crystal  symmetry  case  functional  remark  κL (300 K, massless defect, IFC perturbation only) [W/m·K]
4H-SiC  P63mc, no. 186  Mn interstitial defect (Mn_i), 4H phase, 1 × 10^20 cm^-3 of defects with charge +1, ignoring scattering by free carriers, mean over crystal directions  HSE06 (partly with r2SCAN force constants) + T-matrix and Boltzmann transport  the same calculation in r2SCAN missed its lab check on dopants that give free carriers; the defect's scattering is probably a little low  353